DFT results

Within PBE+D3(BJ), AlAs (at 2 GPa) is found to have an average electronic part of the relative permittivity of 9.246. As measured, AlAs (F-43m) at ambient pressure has an electronic permittivity of 8.16 (300 K).
MoAg in Cmmm (+0.75% shear strain between [010] and [100]) was studied in PBEsol (remark: without LO-TO splitting), where its highest-frequency Γ mode without LO–TO splitting equals 211 cm^-1.
Within MACE-MPA-0 (machine-learned potential), Fe7Co in Immm (-0.5% biaxial strain in the (001) plane) is found to have an energy relative to the unstrained structure of 0.784 meV atom⁻¹ and an average in-plane stress (tensile positive) of -2.133 GPa.
trigonal ordered Hf₀.₅Zr₀.₅S₂ in No. 164 (+0.8% biaxial strain in the (0001) plane) was studied in GW (G₀W₀@PBE), where its calculated Eg^dir equals 2.348 eV.
Within PBEsol+D3, MgCdSe2 in I-42d is found to have a formation enthalpy of -0.9 eV atom⁻¹.
Within BLYP, hexagonal FeSb in No. 194 (no spin) is found to have a cell volume per atom of 18 Å3/atom.
Within PBEsol, tetragonal BaSnNb₂O₆ in No. 123 (-3% biaxial strain in the (001) plane) is found to have a cell volume per atom of 13 Å3/atom.
cubic Mg₃PbS₄ in No. 221 (on the lattice of Mg3CdS4) was studied in PBE (remark: without LO-TO splitting), where its highest-frequency Γ mode without LO–TO splitting equals 303 cm^-1.
Within LDA, PbSi3C2Ge2 in Cm is found to have an electronic DOS in a window of about ±0.2 eV centered on the Fermi energy of 0.266 states/eV per atom.
Within PBEsol, cubic RbMgNdHg in No. 216 (remark: not the ground state; doubtful: the cells may be in different spin or electronic states, so their differences needn't come from the stated change) is found to have a magnetic moment of 1.0 μB per atom.
cubic MnFePd₆ in No. 225 (+3% biaxial strain in the (001) plane, other dimensions held) was studied in PBE (remark: doubtful), where its electron spin polarization in an energy window around EF equals -29.10 %.
Within PBEsol, CuPt-ordered GaP₀.₅As₀.₅ is found to have a formation enthalpy of -0.3 eV atom⁻¹.